First-principles data

r2SCAN gives an interstitial O2 molecule in amorphous InGaZnO4 (cooled at 3 K/ps) (charge -1, as a superoxide ion, with O bonded to Zn at 2.13 Å, In at 2.52 Å, and O bonded to In at 2.25 Å, In at 2.49 Å) (remark: a learned potential made the glass) a O-O bond length of 1.317 Å, a highest harmonic wavenumber of the defect's atoms, with the host held of 1190 cm-1 and a mean Bader charge of that O of -0.41 e.